Relaxed structures from a DFT study of Co on Ga's site at the threading edge (a-type) dislocation in GaN (P63mc)

They can include metastable forms and reference structures, such as a clean host or a free molecule. Learned potentials proposed many of the starting structures, and made any amorphous part.

The defect in the dipole's cell (CoGa339N340, net moment 4 μB), relaxed in r2SCAN:
680
Lattice="27.1075 0 -0.0001 1.6682 27.6389 -0.0003 0 0 10.3674" pbc="T T T"
Ga 19.481 0.194 0.001
Ga 22.839 0.232 0
Ga 16.12 0.285 0.001
Ga 26.237 0.379 0.001
Ga 12.72 0.482 0.001
Ga 2.539 0.554 0.001
Ga 5.942 0.694 0.001
Ga 9.315 0.667 0.001
Ga 7.634 3.456 0
Ga 7.617 17.422 -0.001
Ga 10.699 17.375 0
Ga 23.861 19.728 -0.001
Ga 18.45 19.75 0.001
Ga 26.873 19.94 -0.001
Ga 15.435 19.964 0.001
Ga 2.878 20.087 -0.001
Ga 12.326 20.105 -0.001
Ga 21.129 22.327 0.043
Ga 24.717 22.529 0.003
Ga 17.568 22.564 0.004
Ga 14.193 22.763 -0.001
Ga 7.612 22.909 0.002
Ga 10.898 22.883 0.002
Ga 19.437 25.133 0.006
Ga 22.846 25.109 0.006
Ga 16.012 25.343 0.003
Ga 26.278 25.281 0.002
Ga 2.574 25.457 0.001
Ga 12.626 25.534 0.002
Ga 5.944 25.59 0.001
Ga 9.282 25.618 0.001
Ga 21.162 19.182 0.124
N 18.025 8.426 1.946
N 21.158 8.38 1.946
N 24.297 8.43 1.946
N 14.929 8.562 1.946
N 27.403 8.573 1.944
N 3.317 8.799 1.935
N 11.912 8.777 1.938
N 6.134 9.196 1.886
N 9.095 9.174 1.889
N 19.625 11.174 1.937
N 22.693 11.173 1.937
N 16.585 11.306 1.939
N 25.739 11.305 1.938
N 1.625 11.537 1.936
N 13.596 11.529 1.938
N 4.56 11.831 1.921
N 10.666 11.817 1.923
N 7.617 11.942 1.917
N 21.158 13.918 1.926
N 18.143 14.032 1.93
N 24.177 14.021 1.929
N 15.175 14.288 1.937
N 27.148 14.282 1.936
N 3.02 14.526 1.933
N 12.2 14.523 1.934
N 6.071 14.661 1.931
N 9.157 14.659 1.931
N 19.673 16.714 1.913
N 22.644 16.698 1.911
N 16.751 17.039 1.936
N 25.567 17.021 1.934
N 1.456 17.246 1.938
N 13.759 17.256 1.938
N 4.514 17.386 1.938
N 7.613 17.436 1.94
N 10.709 17.392 1.94
N 21.165 19.479 1.917
N 18.418 19.778 1.931
N 23.898 19.755 1.928
N 15.421 19.977 1.941
N 26.891 19.951 1.938
N 2.882 20.088 1.943
N 12.334 20.11 1.942
N 6.031 20.168 1.942
N 9.193 20.185 1.942
N 19.482 0.17 1.968
N 22.836 0.203 1.967
N 16.125 0.257 1.969
N 26.234 0.344 1.964
N 12.724 0.45 1.968
N 2.536 0.519 1.965
N 9.317 0.645 1.972
N 5.941 0.671 1.972
N 17.84 2.917 1.962
N 21.154 2.889 1.961
N 24.484 2.948 1.961
N 14.499 3.033 1.964
N 0.75 3.084 1.962
N 11.097 3.234 1.969
N 4.169 3.272 1.968
N 7.635 3.445 1.982
N 19.528 5.625 1.956
N 22.787 5.631 1.955
N 16.265 5.697 1.958
N 26.068 5.716 1.957
N 12.963 5.848 1.963
N 2.287 5.877 1.961
N 9.559 6.12 1.974
N 5.703 6.15 1.972
N 21.133 22.316 2.001
N 17.564 22.54 1.968
N 24.722 22.503 1.966
N 14.188 22.747 1.96
N 28.117 22.698 1.957
N 4.329 22.834 1.956
N 7.612 22.897 1.958
N 10.893 22.869 1.959
N 19.44 25.11 1.977
N 22.844 25.085 1.976
N 26.277 25.248 1.966
N 16.014 25.314 1.968
N 2.573 25.426 1.962
N 12.626 25.51 1.966
N 5.942 25.565 1.964
N 9.282 25.598 1.966
Ga 19.491 2.021 2.592
Ga 16.149 2.108 2.592
Ga 22.828 2.051 2.592
Ga 26.198 2.182 2.593
Ga 12.761 2.296 2.595
Ga 2.495 2.359 2.595
Ga 5.927 2.531 2.598
Ga 9.336 2.506 2.599
Ga 21.158 4.731 2.591
Ga 17.879 4.76 2.591
Ga 24.446 4.788 2.59
Ga 0.661 4.919 2.591
Ga 14.579 4.875 2.591
Ga 4.056 5.111 2.595
Ga 11.204 5.075 2.596
Ga 7.644 5.312 2.635
Ga 16.43 7.536 2.592
Ga 19.577 7.464 2.591
Ga 22.743 7.47 2.591
Ga 25.899 7.553 2.591
Ga 1.901 7.699 2.592
Ga 13.331 7.675 2.593
Ga 4.91 7.911 2.591
Ga 10.319 7.888 2.593
Ga 21.159 10.213 2.59
Ga 18.068 10.26 2.591
Ga 24.254 10.264 2.59
Ga 15.02 10.403 2.591
Ga 27.309 10.412 2.59
Ga 3.196 10.639 2.586
Ga 12.03 10.621 2.587
Ga 6.113 10.984 2.585
Ga 9.113 10.969 2.586
Ga 19.622 12.995 2.587
Ga 22.694 12.994 2.587
Ga 16.588 13.139 2.588
Ga 25.735 13.136 2.587
Ga 1.607 13.38 2.585
Ga 13.613 13.376 2.586
Ga 4.579 13.642 2.587
Ga 10.644 13.632 2.588
Ga 7.614 13.742 2.587
Ga 21.155 15.721 2.58
Ga 24.192 15.837 2.582
Ga 18.126 15.851 2.583
Ga 15.185 16.134 2.586
Ga 27.136 16.125 2.585
Ga 3.023 16.353 2.588
Ga 12.196 16.353 2.588
Ga 6.075 16.48 2.588
Ga 9.151 16.48 2.588
Ga 19.709 18.522 2.567
Ga 22.608 18.5 2.565
Ga 16.85 18.885 2.588
Ga 25.463 18.863 2.586
Ga 1.373 19.08 2.588
Ga 13.837 19.092 2.587
Ga 4.477 19.215 2.586
Ga 10.744 19.227 2.579
Ga 7.616 19.269 2.579
Ga 19.215 21.494 2.578
Ga 23.067 21.46 2.577
Ga 15.803 21.782 2.581
Ga 26.493 21.75 2.579
Ga 2.709 21.911 2.584
Ga 12.503 21.936 2.586
Ga 5.986 21.998 2.587
Ga 9.243 22.013 2.585
Ga 21.138 24.183 2.591
Ga 24.604 24.333 2.589
Ga 17.678 24.374 2.589
Ga 28.022 24.524 2.589
Ga 14.275 24.581 2.59
Ga 4.287 24.667 2.59
Ga 7.617 24.733 2.592
Ga 10.933 24.705 2.592
Ga 22.831 26.946 2.592
Ga 19.458 26.972 2.592
Ga 26.233 27.086 2.592
Ga 16.054 27.159 2.593
Ga 2.535 27.26 2.592
Ga 5.933 27.409 2.593
Ga 9.291 27.446 2.594
Ga 12.653 27.356 2.594
Ga 7.608 8.457 2.716
N 21.159 4.747 4.548
N 17.882 4.775 4.549
N 24.444 4.806 4.548
N 0.655 4.942 4.549
N 16.438 7.531 4.537
N 19.579 7.465 4.539
N 22.741 7.472 4.538
N 25.891 7.551 4.536
N 1.881 7.689 4.531
N 13.349 7.662 4.533
N 4.874 7.885 4.52
N 10.352 7.861 4.523
N 7.606 8.16 4.509
N 18.062 10.248 4.532
N 21.159 10.205 4.532
N 24.258 10.254 4.531
N 15.012 10.383 4.532
N 27.316 10.394 4.53
N 3.204 10.619 4.526
N 12.02 10.599 4.528
N 6.127 10.942 4.503
N 9.098 10.924 4.505
N 19.614 12.979 4.524
N 22.701 12.979 4.523
N 16.571 13.116 4.526
N 25.752 13.114 4.525
N 1.623 13.358 4.528
N 13.596 13.351 4.529
N 4.594 13.619 4.52
N 10.629 13.607 4.521
N 7.613 13.721 4.517
N 21.154 15.697 4.509
N 18.105 15.821 4.515
N 24.212 15.809 4.513
N 15.174 16.11 4.529
N 27.147 16.103 4.528
N 3.033 16.335 4.529
N 12.186 16.333 4.529
N 6.078 16.466 4.527
N 9.146 16.464 4.527
N 22.638 18.444 4.478
N 19.676 18.464 4.481
N 25.454 18.841 4.526
N 16.858 18.862 4.529
N 1.369 19.067 4.536
N 13.841 19.077 4.535
N 4.476 19.209 4.535
N 10.747 19.214 4.532
N 7.614 19.259 4.532
N 2.705 21.923 4.548
N 12.507 21.944 4.55
N 5.986 22.009 4.547
N 9.245 22.019 4.546
N 19.491 2.042 4.556
N 16.147 2.131 4.557
N 22.829 2.076 4.555
N 26.199 2.214 4.554
N 12.759 2.326 4.56
N 2.496 2.392 4.558
N 9.332 2.529 4.569
N 5.928 2.555 4.569
N 14.584 4.892 4.552
N 4.05 5.136 4.559
N 11.208 5.099 4.561
N 7.64 5.323 4.593
N 19.212 21.518 4.566
N 23.069 21.49 4.564
N 15.809 21.791 4.554
N 26.486 21.763 4.552
N 21.138 24.194 4.574
N 17.676 24.405 4.561
N 24.604 24.367 4.559
N 14.273 24.606 4.557
N 28.022 24.555 4.554
N 4.289 24.692 4.553
N 10.932 24.723 4.556
N 7.619 24.751 4.555
N 19.456 26.995 4.563
N 22.831 26.969 4.562
N 26.236 27.121 4.557
N 16.05 27.19 4.56
N 2.538 27.295 4.556
N 5.936 27.436 4.559
N 12.648 27.383 4.561
N 9.291 27.47 4.561
Ga 19.481 0.194 5.185
Ga 22.839 0.232 5.184
Ga 16.12 0.285 5.185
Ga 26.237 0.38 5.184
Ga 12.719 0.481 5.185
Ga 2.539 0.553 5.184
Ga 5.942 0.694 5.185
Ga 9.315 0.667 5.185
Ga 17.84 2.938 5.182
Ga 21.155 2.91 5.182
Ga 24.485 2.973 5.181
Ga 0.75 3.115 5.181
Ga 14.498 3.058 5.182
Ga 4.169 3.307 5.181
Ga 11.095 3.265 5.182
Ga 7.634 3.456 5.184
Ga 19.53 5.634 5.18
Ga 22.787 5.642 5.179
Ga 16.269 5.705 5.178
Ga 26.064 5.728 5.177
Ga 2.28 5.89 5.172
Ga 12.969 5.857 5.174
Ga 9.557 6.144 5.17
Ga 5.705 6.18 5.169
Ga 18.026 8.418 5.181
Ga 21.159 8.376 5.181
Ga 24.296 8.425 5.18
Ga 14.933 8.547 5.182
Ga 27.399 8.56 5.18
Ga 3.308 8.777 5.178
Ga 11.92 8.754 5.18
Ga 6.163 9.139 5.157
Ga 9.061 9.117 5.159
Ga 19.621 11.16 5.181
Ga 22.697 11.16 5.181
Ga 16.574 11.287 5.181
Ga 25.75 11.287 5.18
Ga 1.635 11.515 5.177
Ga 13.585 11.505 5.178
Ga 4.579 11.803 5.173
Ga 10.645 11.788 5.174
Ga 7.616 11.918 5.172
Ga 21.157 13.897 5.18
Ga 18.127 14.007 5.18
Ga 24.192 13.998 5.18
Ga 15.158 14.264 5.178
Ga 27.165 14.26 5.177
Ga 3.037 14.504 5.179
Ga 12.183 14.5 5.179
Ga 6.078 14.646 5.178
Ga 9.15 14.643 5.178
Ga 19.658 16.669 5.178
Ga 22.659 16.655 5.177
Ga 16.741 17.017 5.178
Ga 25.576 17.001 5.177
Ga 1.463 17.228 5.181
Ga 13.751 17.236 5.182
Ga 4.519 17.375 5.181
Ga 7.613 17.427 5.177
Ga 10.703 17.379 5.178
Ga 23.861 19.728 5.183
Ga 18.452 19.75 5.185
Ga 26.872 19.94 5.183
Ga 15.439 19.963 5.184
Ga 2.874 20.087 5.182
Ga 12.34 20.104 5.181
Ga 6.031 20.169 5.179
Ga 9.195 20.177 5.175
Ga 21.129 22.327 5.226
Ga 24.717 22.529 5.186
Ga 17.568 22.564 5.188
Ga 28.111 22.72 5.182
Ga 14.193 22.764 5.183
Ga 4.327 22.852 5.182
Ga 7.615 22.909 5.183
Ga 10.893 22.88 5.184
Ga 19.437 25.134 5.19
Ga 22.846 25.109 5.189
Ga 16.012 25.344 5.187
Ga 26.277 25.281 5.186
Ga 2.574 25.457 5.184
Ga 12.624 25.533 5.185
Ga 5.945 25.589 5.184
Ga 9.282 25.619 5.186
Ga 21.163 19.182 5.308
N 26.234 0.344 7.148
N 2.537 0.519 7.149
N 17.84 2.917 7.146
N 21.154 2.889 7.145
N 24.484 2.948 7.145
N 14.499 3.033 7.148
N 0.75 3.084 7.146
N 19.528 5.625 7.14
N 22.787 5.631 7.139
N 16.265 5.696 7.142
N 26.068 5.716 7.141
N 12.963 5.848 7.147
N 2.287 5.877 7.145
N 18.025 8.426 7.13
N 21.158 8.38 7.13
N 24.297 8.43 7.129
N 14.929 8.562 7.129
N 27.403 8.573 7.128
N 3.317 8.799 7.118
N 11.912 8.777 7.121
N 6.133 9.195 7.07
N 9.095 9.174 7.073
N 19.625 11.174 7.121
N 22.693 11.173 7.121
N 16.585 11.306 7.123
N 25.739 11.305 7.121
N 1.625 11.537 7.12
N 13.596 11.529 7.122
N 4.56 11.831 7.104
N 10.666 11.817 7.106
N 7.617 11.942 7.1
N 21.158 13.918 7.109
N 18.143 14.032 7.114
N 24.177 14.021 7.113
N 15.175 14.288 7.121
N 27.149 14.282 7.12
N 3.02 14.526 7.117
N 12.2 14.523 7.117
N 6.071 14.661 7.114
N 9.157 14.658 7.114
N 19.673 16.714 7.097
N 22.644 16.698 7.095
N 16.751 17.039 7.12
N 25.567 17.021 7.118
N 1.456 17.246 7.122
N 13.758 17.256 7.123
N 4.515 17.386 7.122
N 7.614 17.433 7.119
N 10.708 17.39 7.119
N 21.165 19.478 7.101
N 18.418 19.778 7.115
N 23.898 19.755 7.112
N 15.42 19.976 7.125
N 26.892 19.951 7.122
N 2.883 20.088 7.127
N 12.333 20.109 7.126
N 6.032 20.168 7.126
N 9.193 20.177 7.123
N 14.188 22.747 7.143
N 28.118 22.698 7.141
N 4.329 22.833 7.139
N 7.615 22.892 7.143
N 10.889 22.864 7.144
N 26.277 25.247 7.15
N 2.574 25.425 7.146
N 12.625 25.508 7.15
N 5.944 25.563 7.147
N 9.282 25.597 7.15
N 19.482 0.17 7.152
N 22.837 0.203 7.15
N 16.124 0.257 7.152
N 12.723 0.449 7.152
N 9.316 0.644 7.156
N 5.942 0.67 7.155
N 11.097 3.233 7.153
N 4.169 3.272 7.152
N 7.635 3.445 7.166
N 9.559 6.12 7.158
N 5.703 6.15 7.156
N 21.133 22.316 7.185
N 17.564 22.54 7.152
N 24.723 22.503 7.15
N 19.44 25.11 7.16
N 22.844 25.085 7.16
N 16.014 25.314 7.152
Ga 22.608 18.5 7.749
Ga 19.491 2.021 7.776
Ga 16.149 2.107 7.776
Ga 22.828 2.051 7.775
Ga 26.198 2.182 7.776
Ga 12.761 2.296 7.779
Ga 2.495 2.358 7.779
Ga 5.927 2.531 7.782
Ga 9.336 2.506 7.782
Ga 21.158 4.731 7.774
Ga 17.879 4.76 7.775
Ga 24.446 4.788 7.774
Ga 0.661 4.919 7.774
Ga 14.579 4.875 7.775
Ga 4.056 5.11 7.779
Ga 11.204 5.075 7.78
Ga 7.644 5.312 7.818
Ga 16.43 7.536 7.776
Ga 19.577 7.464 7.775
Ga 22.743 7.47 7.775
Ga 25.899 7.553 7.775
Ga 1.901 7.699 7.775
Ga 13.331 7.675 7.777
Ga 4.91 7.911 7.775
Ga 10.319 7.888 7.777
Ga 21.159 10.213 7.774
Ga 18.068 10.26 7.775
Ga 24.254 10.264 7.774
Ga 15.02 10.403 7.774
Ga 27.309 10.412 7.773
Ga 3.196 10.639 7.769
Ga 12.03 10.621 7.77
Ga 6.113 10.984 7.768
Ga 9.113 10.969 7.769
Ga 19.622 12.995 7.771
Ga 22.694 12.994 7.77
Ga 16.588 13.139 7.771
Ga 25.735 13.136 7.771
Ga 1.607 13.38 7.769
Ga 13.613 13.376 7.769
Ga 4.579 13.642 7.771
Ga 10.644 13.631 7.771
Ga 7.614 13.742 7.771
Ga 21.155 15.721 7.764
Ga 24.192 15.837 7.765
Ga 18.125 15.851 7.766
Ga 15.185 16.134 7.77
Ga 27.137 16.125 7.769
Ga 3.023 16.353 7.772
Ga 12.195 16.353 7.772
Ga 6.076 16.48 7.772
Ga 9.151 16.478 7.771
Ga 19.709 18.522 7.751
Ga 16.85 18.885 7.772
Ga 25.463 18.863 7.77
Ga 1.374 19.08 7.772
Ga 13.835 19.093 7.772
Ga 4.479 19.215 7.771
Ga 10.743 19.221 7.766
Ga 7.616 19.263 7.766
Ga 19.215 21.494 7.762
Ga 23.068 21.46 7.761
Ga 15.802 21.782 7.765
Ga 26.493 21.75 7.763
Ga 2.709 21.911 7.768
Ga 12.503 21.934 7.769
Ga 5.986 21.997 7.77
Ga 9.243 22.003 7.776
Ga 21.138 24.183 7.775
Ga 24.604 24.333 7.773
Ga 17.677 24.374 7.773
Ga 28.023 24.524 7.773
Ga 14.274 24.581 7.774
Ga 4.288 24.666 7.773
Ga 7.618 24.73 7.776
Ga 10.932 24.702 7.776
Ga 22.831 26.946 7.776
Ga 19.458 26.972 7.776
Ga 26.233 27.086 7.776
Ga 16.054 27.158 7.776
Ga 2.536 27.26 7.776
Ga 5.933 27.408 7.777
Ga 9.291 27.445 7.778
Ga 12.652 27.355 7.777
Ga 7.608 8.457 7.9
N 19.491 2.042 9.74
N 16.147 2.131 9.741
N 22.829 2.076 9.738
N 26.199 2.214 9.737
N 12.759 2.326 9.744
N 2.496 2.392 9.742
N 21.159 4.747 9.732
N 17.882 4.775 9.733
N 24.444 4.806 9.731
N 0.655 4.942 9.733
N 14.584 4.893 9.735
N 4.05 5.136 9.742
N 11.208 5.099 9.744
N 16.438 7.531 9.721
N 19.579 7.465 9.722
N 22.741 7.472 9.722
N 25.891 7.551 9.719
N 1.881 7.689 9.714
N 13.35 7.662 9.717
N 4.873 7.885 9.704
N 10.352 7.86 9.707
N 7.605 8.159 9.692
N 18.062 10.248 9.716
N 21.159 10.205 9.716
N 24.258 10.254 9.715
N 15.012 10.383 9.715
N 27.316 10.394 9.714
N 3.204 10.619 9.71
N 12.02 10.599 9.712
N 6.127 10.941 9.686
N 9.098 10.923 9.688
N 19.614 12.98 9.708
N 22.701 12.979 9.707
N 16.57 13.116 9.71
N 25.752 13.114 9.709
N 1.623 13.358 9.712
N 13.597 13.35 9.713
N 4.594 13.618 9.704
N 10.629 13.604 9.705
N 7.613 13.718 9.7
N 21.154 15.697 9.693
N 18.104 15.822 9.698
N 24.212 15.809 9.697
N 15.173 16.11 9.713
N 27.147 16.104 9.712
N 3.034 16.336 9.713
N 12.185 16.33 9.713
N 6.08 16.463 9.711
N 9.146 16.459 9.71
N 22.637 18.444 9.662
N 19.675 18.464 9.665
N 25.455 18.842 9.71
N 16.855 18.862 9.713
N 1.372 19.067 9.719
N 13.833 19.079 9.721
N 4.483 19.21 9.72
N 7.624 19.244 9.71
N 10.735 19.199 9.709
N 19.212 21.518 9.749
N 23.069 21.49 9.748
N 15.808 21.791 9.738
N 26.486 21.762 9.736
N 2.705 21.923 9.732
N 12.507 21.942 9.733
N 5.987 22.007 9.73
N 9.247 22.03 9.744
N 17.676 24.405 9.744
N 24.604 24.367 9.743
N 14.273 24.606 9.74
N 28.022 24.555 9.737
N 4.289 24.691 9.737
N 10.935 24.727 9.739
N 7.617 24.753 9.738
N 19.456 26.995 9.747
N 22.831 26.969 9.746
N 26.236 27.12 9.74
N 16.05 27.19 9.743
N 2.538 27.295 9.74
N 5.935 27.437 9.743
N 12.649 27.384 9.744
N 9.29 27.47 9.744
N 9.332 2.529 9.753
N 5.928 2.555 9.752
N 7.64 5.323 9.777
N 21.138 24.194 9.757
Ga 6.163 9.139 10.341
Ga 9.061 9.116 10.343
Ga 17.84 2.938 10.366
Ga 21.155 2.91 10.366
Ga 24.485 2.973 10.365
Ga 0.75 3.115 10.365
Ga 14.498 3.059 10.365
Ga 4.169 3.307 10.365
Ga 11.095 3.265 10.365
Ga 19.53 5.634 10.363
Ga 22.787 5.642 10.363
Ga 16.269 5.705 10.362
Ga 26.064 5.728 10.36
Ga 2.28 5.889 10.356
Ga 12.969 5.857 10.357
Ga 9.557 6.144 10.354
Ga 5.705 6.179 10.353
Ga 18.026 8.418 10.365
Ga 21.159 8.377 10.364
Ga 24.296 8.425 10.364
Ga 14.933 8.547 10.365
Ga 27.399 8.56 10.364
Ga 3.308 8.777 10.362
Ga 11.92 8.753 10.364
Ga 19.621 11.16 10.365
Ga 22.697 11.16 10.365
Ga 16.574 11.287 10.365
Ga 25.749 11.287 10.364
Ga 1.635 11.515 10.361
Ga 13.585 11.505 10.362
Ga 4.579 11.802 10.357
Ga 10.645 11.786 10.358
Ga 7.616 11.916 10.356
Ga 21.157 13.897 10.363
Ga 18.127 14.007 10.364
Ga 24.192 13.998 10.363
Ga 15.157 14.264 10.361
Ga 27.165 14.26 10.361
Ga 3.037 14.505 10.362
Ga 12.183 14.498 10.363
Ga 6.078 14.644 10.362
Ga 9.15 14.64 10.362
Ga 19.657 16.669 10.362
Ga 22.658 16.655 10.361
Ga 16.74 17.017 10.362
Ga 25.576 17.001 10.361
Ga 1.464 17.228 10.365
Ga 13.747 17.236 10.365
Ga 4.522 17.375 10.364
Ga 6.042 20.17 10.365
Co 9.192 20.186 10.355
Ga 28.112 22.72 10.366
Ga 4.328 22.851 10.366
